r2SCAN run on InPaGe2O8 (I-4m2, tetragonal) finished: E_f = -2.4 eV atom⁻¹
r2SCAN+rVV10 run on Cu3SbTe4 (Pmn21) finished: average volume per atom = 27 A^3/atom
r2SCAN run on La4SiN2 (Cmcm, orthorhombic) finished: electric field gradient (EFG) V_zz at silicon nuclei = 1.52 ×10²¹ V/m², (V_xx − V_yy)/V_zz at the Si site = 0.72, electric field gradient (EFG) V_zz at nitrogen nuclei = -1.35 ×10²¹ V/m², (V_xx − V_yy)/V_zz at the N site = 0.02, magnitude of e²qQ/h at the N site = 0.669 MHz, highest zero-field quadrupole resonance frequency of the N nuclei = 0.505 MHz
r2SCAN run on Zr3TiNb3N8 (R-3m, rhombohedral) finished: electric field gradient (EFG) V_zz at zirconium nuclei = 1.44 ×10²¹ V/m², (V_xx − V_yy)/V_zz at the Zr site = 0.83, magnitude of e²qQ/h at the Zr site = 6.14 MHz, highest zero-field quadrupole resonance frequency of the Zr nuclei = 1.67 MHz, electric field gradient (EFG) V_zz at titanium nuclei = -0.67 ×10²¹ V/m², (V_xx − V_yy)/V_zz at the Ti site = 0.00
r2SCAN run on Y2Sc (I4/mmm, tetragonal) finished: magnetisation μ_0M = 0.085 T, electron spin polarisation at ε_F = 36 %
r2SCAN+U run on Na4LiCoF8 (Cmmm, orthorhombic) finished: net spin moment = 0.0 μB per atom
r2SCAN+U run on beta-manganese pyrovanadate (C2/m, monoclinic) finished: stiffness coefficient c44 = 53.3 GPa, stiffness coefficient c55 = 42.7 GPa, stiffness coefficient c66 = 35.0 GPa, stiffness coefficient c15 = 14.8 GPa, stiffness coefficient c25 = 15.2 GPa, stiffness coefficient c35 = 4.0 GPa
r2SCAN+rVV10 run on Rb2CdSiS4 (Fddd, orthorhombic) finished: centre of gravity of the occupied S 3p states with respect to the top of the valence band = -1.92 eV
r2SCAN run on NiRu4Ga5 (P4/mmm) finished: Ni 3d PDOS at E_F (states/eV/Ni atom) = 0.37, Ru 4d PDOS at E_F (states/eV/Ru atom) = 1.46, Ga 4s PDOS at E_F (states/eV/Ga atom) = 0.012, Ga 4p PDOS at E_F (states/eV/Ga atom) = 0.13
r2SCAN run on Na4CuPu3S8 (R-3m, rhombohedral) finished: average volume per atom = 22 A^3/atom
r2SCAN run on LaCoNi2 (R-3m) finished: Ni 3d electron count per atom (filled states) = 8.8, nickel 3d band centre (filled states only, Fermi level at zero) = -2.17 eV
r2SCAN run on WFe2Pt (I-4m2, tetragonal) finished: W 5d PDOS at E_F (states/eV/W atom) = 0.75, Fe 3d PDOS at E_F (states/eV/Fe atom) = 0.58, Pt 5d PDOS at E_F (states/eV/Pt atom) = 0.17